According to r2SCAN molecular dynamics, the recoil ejection of NH3 from the surface of AlN(0001) with a 75:25 NH2/NH3 termination of the top Al atoms (2.618 eV center-of-mass recoil of NH3 along the outward normal, with its N atom 0.61 Å below the highest atom and 1 N-Al bond to the substrate, cell area 1.00 nm², T = 0 K, one trajectory) (remark: may be off, as the trajectory didn't conserve energy well) has a max. NH3 restoring force of 2.05 eV/Å, a distance risen by the NH3 when the restoring force peaks of 0.45 Å, a θ of ejected NH3 (from the normal, on clearing the surface) of 27 degrees, a lateral kinetic energy of NH3 as it clears the surface of 0.03 eV, a kinetic part of the NH3 rovibrational energy at escape of 0.03 eV and an E_kin of the slab at the instant the ejected NH3 clears the surface of 0.37 eV. According to HSE06-D3(BJ)//r2SCAN+rVV10, the reaction Sb2(g) → Sb2* (adsorption of a growth species) on clean InAs (110) facet (in-plane supercell area 1.57 nm²) (remark: not checked against measurements) has a ΔE_ads (negative when energetically favorable) of -2.14 eV. According to rev-vdW-DF2, CH3 adsorbed on Ru(0001) precovered with 11.8 F per nm² (1.02 nm² cell) has a net Bader charge of the adsorbate of -0.04 e, a change in work function due to adsorption of -0.04 eV and a top harmonic vibrational frequency of the adsorbed species of 3008 cm^-1. At the r2SCAN+rVV10 level, the etch step (*O)SiF3 + HCl(g) → *OH + SiClF3(g) (HCl breaking the last Si-O back bond; once the site has reacted with 2 HF; the site also has a dative bond to *NH2) on a-Si2N2O with coverages of 1.7 nm⁻² for NH2, 3.4 nm⁻² for OH and 3.4 nm⁻² for NH (the Si atom with initial neighbours F 1.64 Å, F 1.64 Å, F 1.67 Å, N 1.75 Å, O 1.77 Å, cleaving its 1.77 Å bond, 1.18 nm² slab cell) (remark: one patch of a glass that a learned potential made; one site of one small amorphous model; the reference surface relaxed to a lower form; the surface is metastable, as it has a lower form) shows a charge q on the reacting Si at the TS geometry by Hirshfeld partitioning of 0.50 e, a charge q on the reacting N at the TS geometry by Hirshfeld partitioning of -0.31 e, a charge q on the reacting Cl at the TS geometry by Hirshfeld partitioning of -0.06 e and a charge q on the reacting H at the TS geometry by Hirshfeld partitioning of 0.07 e. According to RPBE, the fcc Ir Σ3(111)[1-10] symmetric tilt GB (coherent twin) with Ru solute (solute concentration per unit boundary area: 1.3 nm⁻²) (remark: the same calculation in r2SCAN missed its lab check; the solute's site lies off the boundary plane) has a segregation energy at the most stable site, relative to the most stable site in bulk Ir (negative = bound) of -0.03 eV. At the r2SCAN+rVV10 level, a single Pd adatom at an A step (with a square microfacet) of Re(0001) shows a nearest-neighbor Re distance at the step foot of 2.65 Å, a Bader charge at the step's foot of -0.36 e and an absolute value of the Hirshfeld magnetic moment at the step's foot of 0.00 μ_B. At the HSE06-D3(BJ)//r2SCAN+rVV10 level, the etch step (*O)3SiF + HBr(g) → (*O)2SiBrF + *OH (HBr breaking the Si-O back bond) on a-SiO2 (4.1 OH/nm²) (Si site, starting coordination 1 F (1.58 Å) + 3 O (1.60, 1.61, 1.63 Å), rupture of the 1.63 Å bond, lateral cell area 1.45 nm²) (remark: one patch of a glass that a learned potential made; one site of one small amorphous model; the reference surface relaxed to a lower form; the surface is metastable, as it has a lower form) shows a calculated gap between the highest occupied and lowest unoccupied levels of the thin slab before reaction, including surface states of 7.36 eV, a slab HOMO energy vs. vacuum before the reaction step of -9.27 eV, a lowest unoccupied orbital energy of the initial slab on the absolute vacuum scale of -1.91 eV, a calculated E_gap (thin slab, incl. surface states, TS) of 6.34 eV and a calculated electronic gap of the thin slab model with surface-bound products, counting surface states of 7.19 eV. According to HSE06 ΔSCF, an O atom (bonded to 3 Si at 1.73 to 1.84 Å; 4.6 Å from the defect's centre; 0.7 Å into the amorphous Si4O5N2 from the interface) at an O vacancy (charge +1; spin moment 1 μB; 4.7 Å into the amorphous Si4O5N2 from the interface) in a stack of Si4O5N2/Si(001) (remark: atoms' shifts narrowly missed their lab check; one small model of the interface; the mean of any spin-split line; atoms move off their sites; a bond of the stack has broken) has a core-level shift (CLS) of O 1s from its mean binding energy inside the pristine (defect-free) amorphous Si4O5N2 of 1.66 eV.